DFT results

Crystal & Space group & Theory & Undoped electrical conductivity over relaxation time along the a axis at 900 K [×10¹⁸ per Ω m s] & Relaxation-time-normalized electrical conductivity of the undoped crystal parallel to the c axis at 900 K [×10¹⁸ per Ω m s] \\
\hline
BiLaO$_{4}$ & I4$_{1}$/a & r²SCAN + spin-orbit coupling & 0.00055 & 0.00052 \\